transition-state theory on optB88-vdW//r2SCAN+rVV10 (no better than guessing on published processes) run on pristine W(110) compared to a-SiO2 with a surface OH density of 4.1 per nm², initial uptake of bis(cyclopentadienyl)dimethylhafnium after the inhibitor bis(dimethylamino)dimethylsilane (100 Pa; a layer with a one-molecule gap in each cell wherever it stays), precursor at 10 Pa (remark: r2SCAN+rVV10 missed its lab check on sticking probabilities; first steps on ideal surfaces, not a film's selectivity; one patch of a glass that a learned potential made; the limits are for a further step that takes 1 s or no time; the slab has a lower form; this approach missed its lab check on selectivity; uptake on SiO2 is rough; uptake on W(110) is rough) finished: lower limit of log10 of the uptake rate on W(110) over that on SiO2 (150 °C) = -5.2, lower limit of log10 of the uptake rate on W(110) over that on SiO2 (250 °C) = -7.0, lower limit of log10 of the uptake rate on W(110) over that on SiO2 (350 °C) = -8.3, upper limit of log10 of the uptake rate on W(110) over that on SiO2 (150 °C) = 2.8, upper limit of log10 of the uptake rate on W(110) over that on SiO2 (250 °C) = 3.4, upper limit of log10 of the uptake rate on W(110) over that on SiO2 (350 °C) = 3.6